Simulation summary

The reaction Hf(NEtMe)4 → C12H31HfN4* + H* (by C-H scission; Hf(NEtMe)4 = tetrakis(ethylmethylamido)hafnium) at a full inhibitor layer of butanal (bound by butanal → C4H7O* + ½ H2; 4.0 per nm²) on clean W(110) (surface cell area 1.48 nm², p = 10 Pa) was studied in transition-state theory on r2SCAN+rVV10 (remark: not checked against measurements; an unconfirmed saddle; assumes that the H is carried off; with estimated vibrations), where its log10 of the net rate per site in s⁻¹ at 150 °C, ignoring competing reactions equals -21.0, its log10 of the net rate per site in s⁻¹ at 250 °C, ignoring competing reactions equals -18.4 and its log10 of the net rate per site in s⁻¹ at 350 °C, ignoring competing reactions equals -16.6.
Within transition-state theory on rev-vdW-DF2//r2SCAN+rVV10, the reaction O-H* + Ge2H6 → O-GeH3* + GeH4 on methylated amorphous SiO₂ with 2.8 Si-CH₃/nm² and 1.4 OH/nm² (model of SiOCH) (surface cell area 1.45 nm², p = 10 Pa) (remark: this method missed its lab check on sticking probabilities; one patch of a glass that a learned potential made; the slab may have a lower form; with estimated vibrations) is found to have a log10 of the net rate per site in s⁻¹ at 150 °C, ignoring competing reactions of -18.3, a log10 of the net rate per site in s⁻¹ at 250 °C, ignoring competing reactions of -14.7, a log10 of the net rate per site in s⁻¹ at 350 °C, ignoring competing reactions of -12.2 and a log10 of the net rate per site in s⁻¹ at 450 °C, ignoring competing reactions of -10.4.